Calculated properties

When HfZrGe2O8 (No. 82) (under biaxial strain of -4.5% in the (001) plane, other dimensions fixed) is calculated with MACE-MPA-0 (machine-learned potential), the strain energy Es is 81.42 meV/atom and the half-trace of the in-plane stress tensor (compression negative) is -29.71 GPa.

When AgCu5Cl6 (No. 156) (under uniaxial strain of -0.75% in the [11-20] direction) is calculated with LDA, the computed Eg (direct) is 0.369 eV.

We ran PBE+D3(BJ) on HfTi4Se10 (P-3m1) (-2.4% biaxial strain in the (0001) plane) and found that its lattice constant a is 3.449 angstrom, its c-axis lattice parameter is 29.75 angstrom, its crystallographic density Dx is 6.283 g/cc, its mean NN distance is 2.552 angstrom, its distance from titanium to the closest atom in its first coordination shell is 2.534 angstrom and its maximum first-shell bond length around titanium is 2.535 angstrom.

We ran PBE on ordered Hf0.5Ti0.5C (No. 65) and found that its DOS near EF (about ±0.2 eV) is 0.259 states/eV per atom.

When Mo3TiS8 (No. 187) is calculated with r2SCAN+D3(BJ), the crystallographic density Dx is 4.522 g/cc, the mean NN distance is 2.405 angstrom, the lattice constant a is 3.205 angstrom, the c-axis lattice parameter is 24.45 angstrom and the average Ti-site bond length (6 nearest neighbors) is 2.398 angstrom.

We ran PW91 on RuNiSi4 (No. 166) (in the unit cell of RuIrSi4) and found that its DOS near EF (about ±0.2 eV) is 0.452 states/eV per atom.

When InGaAlP3 (No. 156) (biaxially strained by -2% in the (0001) plane) is calculated with GFN1-xTB (tight binding), the strain energy Es is 8.562 meV/atom and the half-trace of the in-plane stress tensor (compression negative) is -3.021 GPa.

When MgFeO3 (No. 148) (biaxially strained by +2% in the (0001) plane) is calculated with PBEsol, the spin polarisation near the Fermi level is -100 % and the max. atomic spin moment ms is 1.719 Bohr magnetons.

When nickel germanide (No. 198) is calculated with PBE, the crystallographic density Dx is 8.220 g/cc, the mean NN distance is 2.474 angstrom, the lattice constant a is 4.734 angstrom and the average Ni-site bond length (13 nearest neighbors) is 2.709 angstrom.

When Ti3NiSi4 (No. 6) is calculated with PBEsol, the DOS near EF (about ±0.2 eV) is 0.557 states/eV per atom.

When ScCu3In2O6 (No. 12) (biaxially strained by +1.6% in the (001) plane) is calculated with PBEsol, the volume is 14 Å³ per atom.

When MnAl2Te4 (Fmm2) (-0.8% biaxial strain in the (001) plane) is calculated with AM05+U, the max. atomic spin moment ms is 4.493 Bohr magnetons.